{"compound": "amorphous GaZnO_x (Ga/Zn = 2/1)", "system": "O atom (bonded to 2 Ga and 1 Zn; 3.98 Å from the defect) at an O vacancy (charge 0; the missing O was bonded to 2 Ga and 1 Zn; nearest metals Ga at 1.2 Å, Ga at 1.5 Å, Zn at 2.7 Å, Ga at 3.5 Å and Zn at 3.6 Å)", "method": "LAK on r2SCAN geometries", "remark": "such values missed their lab check; a learned potential made the glass; includes a lasting rearrangement of the glass", "nuclear quadrupole coupling constant C_Q of ¹⁷O [MHz]": 5.52}
{"compound": "amorphous multicomponent oxide with In, Ga and Zn cations in a mole ratio of 2:1:3", "system": "O atom (bonded to 2 In and 1 Ga; to 3 In and 1 Ga without the defect; 2.25 Å from the defect) at an O vacancy (charge +2; the missing O was bonded to 3 In and 1 Zn; nearest metals Zn at 2.1 Å, In at 2.2 Å, In at 2.4 Å, In at 2.6 Å and In at 3.5 Å)", "method": "r2SCAN", "remark": "such values missed their lab check; a learned potential made the glass; includes a lasting rearrangement of the glass", "nuclear quadrupole coupling constant C_Q of ¹⁷O [MHz]": 6.00, "asymmetry parameter of the nuclear quadrupole interaction": 0.44}
{"compound": "amorphous InGaO_x (In/Ga = 1/2)", "system": "O atom (bonded to 2 In and 1 Ga; 3.20 Å from the defect) at interstitial H (charge +1; as a hydroxyl; nearest metals Ga at 2.2 Å, Ga at 2.4 Å, Ga at 2.7 Å, Ga at 2.7 Å and Ga at 2.8 Å)", "method": "r2SCAN", "remark": "such values missed their lab check; a learned potential made the glass; includes a lasting rearrangement of the glass", "nuclear quadrupole coupling constant C_Q of ¹⁷O [MHz]": 5.00, "asymmetry parameter of the nuclear quadrupole interaction": 0.09}
{"compound": "amorphous In-Ga oxide (In:Ga = 2:1)", "system": "O atom (bonded to 4 In at 2.11 to 2.43 Å), defect-free, quenched sample 7", "method": "LAK on r2SCAN geometries", "remark": "such values missed their lab check; a learned potential made the glass", "nuclear quadrupole coupling constant C_Q of ¹⁷O [MHz]": 2.74}
{"compound": "amorphous InGaO_x (In/Ga = 1/5)", "system": "O atom (bonded to 1 In and 2 Ga; 2.80 Å from the defect) at interstitial H (charge -1; as H on metal; nearest metals Ga at 1.6 Å, In at 2.3 Å, Ga at 3.0 Å, In at 3.1 Å and Ga at 3.2 Å)", "method": "r2SCAN", "remark": "such values missed their lab check; a learned potential made the glass; usually not the lowest form at this charge", "nuclear quadrupole coupling constant C_Q of ¹⁷O [MHz]": 5.92, "asymmetry parameter of the nuclear quadrupole interaction": 0.34}
{"compound": "InGaZnO4 (amorphous)", "system": "O atom (bonded to 2 In and 1 Ga; to 2 In, 1 Ga and 1 Zn without the defect; 2.52 Å from the defect) at an O vacancy with one H 4.1 Å away (charge -1; as H on metal; the missing O was bonded to 2 Ga and 1 Zn; the metals nearest to the vacant site are In at 2.0 Å, In at 2.1 Å, In at 2.4 Å, Ga at 2.8 Å and Ga at 3.5 Å)", "method": "r2SCAN", "remark": "such values missed their lab check; a learned potential made the glass; it may ionize in a larger cell; metals trap two of the electrons, and in HSE06 such forms are almost never as stable as charge +1", "nuclear quadrupole coupling constant C_Q of ¹⁷O [MHz]": 5.49, "asymmetry parameter of the nuclear quadrupole interaction": 0.72}
{"compound": "amorphous InZnO_x (In/Zn = 2/1)", "system": "O atom (bonded to 3 In and 1 Zn; 3.40 Å from the defect) at interstitial H (charge -1; as a hydroxyl; nearest metals Zn at 2.4 Å, Zn at 2.5 Å, In at 2.7 Å, In at 2.8 Å and In at 3.0 Å)", "method": "r2SCAN", "remark": "such values missed their lab check; a learned potential made the glass; metals trap two of the electrons, and in HSE06 such forms are almost never as stable as charge +1; includes a lasting rearrangement of the glass", "nuclear quadrupole coupling constant C_Q of ¹⁷O [MHz]": 2.69, "asymmetry parameter of the nuclear quadrupole interaction": 0.86}
{"compound": "amorphous multicomponent oxide with In, Ga and Zn cations in a mole ratio of 1:4:1", "system": "O atom (bonded to 2 In and 1 Ga; to 2 In and 2 Ga without the defect; 2.33 Å from the defect) at an O vacancy (charge +2; the missing O was bonded to 1 In, 2 Ga and 1 Zn; nearest metals Ga at 1.9 Å, Zn at 2.2 Å, In at 2.3 Å, Ga at 2.4 Å and Ga at 3.5 Å)", "method": "LAK on r2SCAN geometries", "remark": "such values missed their lab check; a learned potential made the glass; includes a lasting rearrangement of the glass", "nuclear quadrupole coupling constant C_Q of ¹⁷O [MHz]": 2.98}
{"compound": "amorphous GaZnO_x (Ga/Zn = 5/1)", "system": "O atom (bonded to 3 Ga; 3.53 Å from the defect) (the higher in coupling of 2 such) at interstitial H (charge -1; as a hydroxyl; nearest metals Ga at 2.4 Å, Ga at 2.6 Å, Ga at 2.7 Å, Zn at 3.0 Å and Ga at 3.2 Å)", "method": "r2SCAN", "remark": "such values missed their lab check; a learned potential made the glass; metals trap two of the electrons", "nuclear quadrupole coupling constant C_Q of ¹⁷O [MHz]": 6.58, "asymmetry parameter of the nuclear quadrupole interaction": 0.21}
{"compound": "Ga2O3 (amorphous)", "system": "O atom (bonded to 3 Ga; 2.89 Å from the defect) at an O vacancy (charge +2; the missing O was bonded to 3 Ga; nearest metals Ga at 2.3 Å, Ga at 2.3 Å, Ga at 2.5 Å, Ga at 3.1 Å and Ga at 3.1 Å)", "method": "LAK on r2SCAN geometries", "remark": "such values missed their lab check; a learned potential made the glass", "nuclear quadrupole coupling constant C_Q of ¹⁷O [MHz]": 5.40}
{"compound": "amorphous GaZnO_x (Ga/Zn = 1/5)", "system": "O atom (bonded to 1 Ga and 2 Zn; 1.69 Å from the defect) at interstitial H (charge -1; as a hydroxyl; nearest metals Zn at 2.3 Å, Zn at 2.4 Å, Zn at 2.6 Å, Ga at 2.6 Å and Zn at 2.6 Å)", "method": "r2SCAN", "remark": "such values missed their lab check; a learned potential made the glass; metals trap two of the electrons, and in HSE06 such forms are almost never as stable as charge +1; includes a lasting rearrangement of the glass", "nuclear quadrupole coupling constant C_Q of ¹⁷O [MHz]": 3.88, "asymmetry parameter of the nuclear quadrupole interaction": 0.31}
{"compound": "amorphous multicomponent oxide with In, Ga and Zn cations in a mole ratio of 2:3:1", "system": "O atom (bonded to 1 In and 2 Ga; 3.03 Å from the defect) at interstitial H (charge -1; as H on metal; nearest metals Zn at 1.6 Å, Zn at 1.8 Å, In at 2.6 Å, Ga at 3.1 Å and Ga at 3.4 Å)", "method": "r2SCAN", "remark": "such values missed their lab check; a learned potential made the glass; usually not the lowest form at this charge; includes a lasting rearrangement of the glass", "nuclear quadrupole coupling constant C_Q of ¹⁷O [MHz]": 4.35, "asymmetry parameter of the nuclear quadrupole interaction": 0.40}